Computed values

Fe-Co-Pt-Ni compound FeCoPt₄Ni₂ (Pmmm, #47), 2 + 2 superlattice by GGA-PBEsol -> mean interatomic distance between cobalt and its 12 nearest neighbouring atoms 2.635 Å